LiEuPSe4 [Ama2] by vdW-DF-cx => spin magnetic moment μS on the europium atom 6.72 Bohr magnetons
EuCdGeSe4 [Ama2] by LAK => spin magnetic moment μS on the europium atom 6.91 Bohr magnetons
EuBiW2O9 [Pnma] by r2SCANh => spin magnetic moment μS on the europium atom 5.91 Bohr magnetons
Eu3In2P4 [Pnnm] by RPBE => spin magnetic moment μS on the europium atom 6.78 Bohr magnetons
orthorhombic EuF3 by r2SCAN+D4 => spin magnetic moment μS on the europium atom 5.90 Bohr magnetons
cubic EuF2 by revPBE => spin magnetic moment μS on the europium atom 6.79 Bohr magnetons
EuIr2Si2 [I4/mmm] by AM05 => spin magnetic moment μS on the europium atom 6.56 Bohr magnetons
EuCdGeS4 [Ama2] by rVV10 => spin magnetic moment μS on the europium atom 6.71 Bohr magnetons
EuWO4 [I41/a] by r2SCAN0 => spin magnetic moment μS on the europium atom 6.83 Bohr magnetons, spin magnetic moment μS on the tungsten atom 0.01 Bohr magnetons
orthorhombic EuMnO3 by r2SCAN => spin magnetic moment μS on the europium atom 6.27 Bohr magnetons, spin magnetic moment μS on the manganese atom 3.04 Bohr magnetons
skutterudite EuOs4Sb12 by PBEsol => spin magnetic moment μS on the europium atom 6.78 Bohr magnetons, spin magnetic moment μS on the osmium atom 0.07 Bohr magnetons
KEuPSe4 [P2_1/m] by r2SCAN0 => spin magnetic moment μS on the europium atom 6.95 Bohr magnetons
EuAuSb [P6_3/mmc] by BLYP => spin magnetic moment μS on the europium atom 6.90 Bohr magnetons
Eu3Fe5O12 garnet by r2SCAN+D3 => spin magnetic moment μS on the europium atom 6.02 Bohr magnetons, spin magnetic moment μS on the iron atom 3.78 Bohr magnetons
K2EuSiSe5 [P2_1/c] by r2SCAN+D3 => spin magnetic moment μS on the europium atom 6.84 Bohr magnetons
EuGa2Se4 [Fddd] by HSE06+D3 => spin magnetic moment μS on the europium atom 6.93 Bohr magnetons